SnCaN₂ in I4̄2d by HSE06 => volume 15.8 Å³/atom
TlScCdF$_6$ (thallium scandium cadmium fluoride) in P312 by r2SCAN => volume 18.4 Å³/atom
MgRuAs (magnesium ruthenium arsenide) in P4/nmm by PBEsol+DMFT => largest lasting moment of a d shell in the paramagnet 0.090 μB, largest instantaneous moment of a d shell 1.409 μB, mass enhancement of the quasiparticles 1.090
Lu$_3$ScS$_8$ (lutetium scandium sulfide) in P1 by PBEsol (remark: without LO-TO splitting) => highest zone-center phonon frequency 510 cm-1
Pt$_2$Te (platinum telluride) in P6$_3$/mmc by AM05 => density of states within about 0.2 eV of the Fermi level 0.482 states/eV per atom
Ga$_2$In$_3$N$_4$As in R3m by HSE12s => density of states within about 0.2 eV of the Fermi level 0.053 states/eV per atom
ordered MnFe$_2$Al$_{1.5}$In$_{1.5}$ in I4/mmm by LDA (remark: doubtful: it includes the strain energy of another functional's geometry) => formation energy 0.08 eV/atom
Ti$_2$Se$_3$ (titanium selenide) in R$\bar{3}$c, under biaxial strain of +1% in the (0001) plane, other dimensions fixed by BLYP => density of states within about 0.2 eV of the Fermi level 0.733 states/eV per atom